First-principles data

Task: estimate the PBEsol result for triclinic Cu₂AlGaSSe₃ (space group P1).
Answer: E_form -0.6 eV per atom

Task: estimate the RPA@r2SCAN result for monoclinic rubidium potassium oxide RbKO₆ (space group C2/m).
Answer: E_form -0.7 eV per atom

Task: estimate the r2SCAN+rVV10 result for trigonal zirconium titanium selenide ZrTi₄Se₁₀ (space group P3̄m1) (1 GPa).
Answer: DOS within ~0.4 eV of E_F 0.292 states/eV per atom

Q: What does optB88-vdW give for tetragonal KGaSiS₄ (space group I4̄) (I4̄-type order, 33% pairs of dissimilar atoms) (remark: doubtful: it includes the strain energy of another functional's geometry)?
A: The ΔE relative to the I4̄ ordered structure (100% unlike pairs) is 64.17 meV/atom.

Task: estimate the SevenNet-l3i5 (machine-learned potential) result for MgRh2CoC (space group P4/mmm).
Answer: cell volume per atom 13 Å³ per atom

Task: estimate the mTASK result for cubic titanium(III) phosphide (space group Fm3̄m).
Answer: DOS within ~0.2 eV of E_F 0.585 states/eV per atom and avg. Fermi velocity v_F 6.130 10⁵ m/s

Q: What does HSE06 give for monoclinic Na₅HF₄ (space group C2/m) (under biaxial strain of -0.5% in the (010) plane)?
A: The cell volume per atom is 13 Å³ per atom.

Task: estimate the r2SCAN result for Mn5Co6Zn (space group Cmmm) (remark: doubtful: it includes the strain energy of another functional's geometry).
Answer: E_form -0.1 eV per atom

Q: What does vdW-DF give for trigonal Ir-Rh-Ag compound Ir₂Rh₃Ag (space group P3m1) (+1.5% [0001] uniaxial strain)?
A: The DOS within ~0.2 eV of E_F is 1.318 states/eV per atom.

Task: estimate the SevenNet-0 (machine-learned potential) result for SrCd5Bi4 (space group P-3m1).
Answer: cell volume per atom 32 Å³ per atom

Task: estimate the MS2 result for ScPd2Cd (space group Fm-3m).
Answer: DOS within ~0.2 eV of E_F 0.557 states/eV per atom and avg. Fermi velocity v_F 6.463 10⁵ m/s

Task: estimate the AM05 result for antiperovskite Sr₃SnO (under biaxial strain of -1% in the (001) plane).
Answer: power reflection coefficient at 589 nm 40.14 %, real part of the complex refractive index at 589 nm 3.378, extinction coefficient k at 589 nm 1.846, real part of the complex refractive index at 193 nm 0.827 and extinction coefficient k at 193 nm 1.244

Q: What does PET-OMat-S (machine-learned potential) give for Ta5Mn4Ni (space group P4/mmm)?
A: The bulk modulus K is 225 GPa.

Q: What does PBEsol give for rhombohedral strontium manganese trioxide (space group R3̄c) ((0001)-layered antiferromagnetic order)?
A: The net spin moment is 0.0 μ_B/atom.

Task: estimate the r2SCAN result for CoNiW2P4 (space group P-3m1) (at 3 GPa).
Answer: a 3.294 Å, cell length c 11.11 Å, ρ 9.686 g/cc, mean distance to the closest neighbouring atom 2.307 Å, shortest center-to-vertex distance in the Co coordination polyhedron 2.237 Å and distance from Co to its farthest first-shell neighbor 2.237 Å

Q: What does HLE17 give for rhombohedral tungsten(VI) chloride (space group R3̄) (1.5 GPa) (remark: doubtful)?
A: The average electron effective mass is 1.42 m0.

Task: estimate the CAM-B3LYP result for CsMg4SbBi2 (space group P4/mmm).
Answer: calculated band gap E_g 3.8 eV

Task: estimate the r2SCAN result for tetragonal Sr₂Pd₂GeSi (space group P4mm).
Answer: power reflection coefficient at 589 nm 53.99 %, real part of the complex refractive index at 589 nm 2.073, extinction coefficient k at 589 nm 2.929, real part of the complex refractive index at 193 nm 1.448 and extinction coefficient k at 193 nm 1.435

Q: What does rVV10 give for monoclinic CH₇P₇O₄ (space group Pc) (under biaxial strain of +2% in the (100) plane)?
A: The calculated minimum direct band gap is 1.403 eV.

Q: What does PBEsol give for tetragonal tin silicide SnSi₇ (space group P4̄m2) (in the unit cell of GeSi₇)?
A: The lowest zone-center optical phonon frequency (negative if imaginary) is 60.82 1/cm.

Q: What does HSE06 give for hexagonal titanium monosulphide (space group P6̄m2) (under biaxial strain of +0.8% in the (112̄0) plane)?
A: The calculated band gap E_g is 0.0 eV.

Q: What does r2SCAN give for rhombohedral V₈Ga₄BC₃ (space group R3m) (under biaxial strain of -0.8% in the (0001) plane)?
A: The cell volume per atom is 12 Å³ per atom.

Q: What does PBEsol give for BaCuSeF (space group P4/nmm) (remark: without LO-TO splitting)?
A: The highest-frequency Γ mode without LO–TO splitting is 272 1/cm.

Q: What does PBEsol give for orthorhombic Ni-Ru-Co compound NiRu₃Co₂ (space group Amm2) (under biaxial strain of +1.5% in the (100) plane)?
A: The net spin moment is 0.3 μ_B/atom.

Q: What does WC give for hexagonal Zr-Ag-Zn compound ZrAgZn (space group P6̄2m) (shear strain of +3.6% between the [0001] and [11̄00] directions)?
A: The DOS within ~0.2 eV of E_F is 0.814 states/eV per atom.

Task: estimate the r2SCAN result for CsZnP (space group P-6m2) (remark: doubtful).
Answer: hole effective mass (harmonic mean over directions) 0.259 m0

Q: What does WC give for tetragonal indium aluminum selenide InAlSe₂ (space group I4̄2d) (1 GPa)?
A: The average electron effective mass is 0.32 m0.

Task: estimate the WC result for TiMo (space group Pmmn).
Answer: DOS within ~0.2 eV of E_F 0.978 states/eV per atom

Q: What does PBEsol give for orthorhombic Hf₃GeN (space group Cmcm)?
A: The DOS within ~0.2 eV of E_F is 0.381 states/eV per atom.

Q: What does HSE06+D3(BJ) give for C6H14O5 (space group C2) (at 6 GPa)?
A: The calculated band gap E_g is 7.8 eV.

Q: What does HSE06 give for monoclinic lanthanum yttrium oxide La₇YO₁₂ (space group Pm)?
A: The shortest center-to-vertex distance in the La coordination polyhedron is 2.324 Å and the distance from La to its farthest first-shell neighbor is 2.852 Å.

Q: What does AM05 give for Co3Si (space group P63/mmc) (+3% uniaxial strain along [1-100])?
A: The DOS within ~0.2 eV of E_F is 1.170 states/eV per atom.